First-principles data

crystal  symmetry  system  functional  remark  result
AlN  F-43m  +1.5% biaxial strain in the (001) plane  MEAM (force field)  -  strain energy E_s 2.448 meV/atom; average in-plane stress (tensile positive) 2.379 GPa
orthorhombic K2MgBrClI2  Immm  -  DFT-PBEsol  without LO-TO splitting  top zone-centre optical mode 280 cm-1
cubic YRhTe  F-43m  -  DFT (LDA)  without LO-TO splitting  top zone-centre optical mode 195 cm-1
rhombohedral KNa2Au3SbAs  R3m  -  DFT-HSE06  -  theoretical VBM–CBM gap 0.60 eV